DFT results

When the N(C)-F(C) complex in 4H-SiC (4H polytype, charge -1, spin 1/2, on the hexagonal site of C and the quasi-cubic site of C, about C1 symmetry, nucleus: C with 4 Si at 1.85 to 1.88 Å, 1.88 Å from the atom with the most spin) is calculated with HSE06, the isotropic ¹³C hyperfine coupling constant is 33.2 MHz, the ¹³C anisotropic hyperfine parameter b (A∥ = a + 2b) is 3.91 MHz, the ∫(ρ↑ − ρ↓) dV over the atom's Voronoi cell is 0.044 electrons, the s-projected spin magnetization within the atom's PAW sphere is 0.005 electrons and the PAW-sphere p spin population of the atom is 0.019 electrons.